Within r2SCAN meta-GGA, a neutral antimony-on-indium antisite (Sb_{In}) in tetragonal Ti₅In₂Sb [I4/mmm, no. 139] (simulation box of 32 atoms) is found to have a mean radial shift ⟨Δr⟩ of the defect's first neighbours (negative if inward) of 0.019 Å and a largest displacement of a host atom of 0.066 Å.

A neutral indium-on-aluminum antisite (In_{Al}) (site 2 of 3) in tetragonal InAl₅ [P4/mmm, no. 123] (simulation box of 54 atoms) was studied in r2SCAN meta-GGA, where its mean radial shift ⟨Δr⟩ of the defect's first neighbours (negative if inward) equals 0.073 Å and its largest displacement of a host atom equals 0.102 Å.

A neutral vanadium-on-platinum antisite (12-fold site) in hexagonal V₂FePt₆ [P-62m, no. 189] (simulation box of 27 atoms) was studied in GGA-PBEsol (remark: not the ground state; doubtful), where its mean radial shift ⟨Δr⟩ of the defect's first neighbours (negative if inward) equals -0.029 Å and its largest displacement of a host atom equals 0.083 Å.

Within r2SCAN meta-GGA, a neutral Cd vacancy (site 2 of 4) in Cd4Zn3S6Se [R3m] (42-atom cell) is found to have a mean radial shift ⟨Δr⟩ of the defect's first neighbours (negative if inward) of -0.186 Å and a largest displacement of a host atom of 0.193 Å.

Within r2SCAN meta-GGA, a neutral lithium-on-copper antisite (Li_{Cu}) in monoclinic Li₅CuO₄ [C2/m, no. 12] (simulation box of 40 atoms) is found to have a mean radial shift ⟨Δr⟩ of the defect's first neighbours (negative if inward) of 0.064 Å and a largest displacement of a host atom of 0.150 Å.

Within GGA-PBEsol, a neutral missing molybdenum atom (v_{Mo}) in rhombohedral NbMoCo₄ [R-3m, no. 166] (simulation box of 36 atoms) is found to have a mean radial shift ⟨Δr⟩ of the defect's first neighbours (negative if inward) of -0.029 Å and a largest displacement of a host atom of 0.342 Å.

Within r2SCAN meta-GGA, a neutral Se vacancy (site 3 of 6) in Cd5Hg3Se6Te2 [P1] (32-atom cell) is found to have a mean radial shift ⟨Δr⟩ of the defect's first neighbours (negative if inward) of -0.315 Å and a largest displacement of a host atom of 0.701 Å.

A neutral tin-on-rhodium antisite (Sn_{Rh}) in rhombohedral Sr₂Rh₃Sn [R-3m, no. 166] (simulation box of 24 atoms) was studied in r2SCAN meta-GGA, where its mean radial shift ⟨Δr⟩ of the defect's first neighbours (negative if inward) equals 0.050 Å and its largest displacement of a host atom equals 0.196 Å.